Calculations on the hexagonal Co(10-10)/YB6(110) interface with r2SCAN+rVV10 yield an ideal work of separation of 3.85 J m-2, a shortest interatomic distance across the interface of 2.06 angstrom and a work function of the film minus that of the substrate of 1.17 eV.

Calculations on Eu on top of BeTe(110) with DFT (r2SCAN) yield an interfacial energy per unit area (γ_int) of -3.26 J m-2.

Calculations on C substituting for Ge or Si at the NiSi0.5Ge0.5(010)/Si0.5Ge0.5(001) interface (at a coverage of 1.62 × 10¹⁴ atoms cm⁻²) with hybrid DFT (HSE06) (remark: another sort of site lies lower; an idealized interface; the same calculation in r2SCAN failed its lab check) yield an energy to transfer the dopant from the Si0.5Ge0.5 interior to the interface of -0.85 eV, an energy to transfer the dopant from the NiSi0.5Ge0.5 interior to the interface of -1.98 eV, an E(dopant in NiSi0.5Ge0.5) − E(dopant in Si0.5Ge0.5) of 1.13 eV and a change in n-type Schottky barrier height (doped − undoped) of -0.02 eV.

Calculations on Ca5Si3 on top of Si(110), with S segregated at the interface with DFT (r2SCAN) yield an interfacial energy per unit area (γ_int) of -0.40 J m-2.

With r2SCAN+rVV10 with HSE06 band edges, we obtain for CdSnAs2(100) grown on cubic CuI(100), coincidence cell 2 (remark: not checked against measurements) a valence band step from the substrate to the film of 0.77 eV and a conduction band step from the substrate to the film of -1.60 eV.

With HSE06+SOC, we obtain for the GaSb/In0.1875Al0.8125As0.4375Sb0.5625 interface grown on GaSb(001) a conduction band step from the first layer to the second layer of 0.277 eV, a valence band step from the second layer to the first layer of 0.534 eV, a calculated band gap Eg of the first layer of 0.589 eV and a calculated band gap Eg of the second layer of 1.401 eV.

Calculations on the Ba3SnO(110)/rhombohedral BaTiO3(11-20) interface with r2SCAN+rVV10 (remark: this method failed a lab check: work of separation) yield an ideal work of separation of 0.76 J m-2.

With HSE06+SOC, we obtain for In0.25Al0.75As0.4375P0.5625/In0.0625Ga0.9375As on GaAs(001) a conduction band step from the first layer to the second layer of -0.151 eV, a valence band step from the second layer to the first layer of -0.674 eV, a calculated band gap Eg of the first layer of 2.017 eV and a calculated band gap Eg of the second layer of 1.191 eV.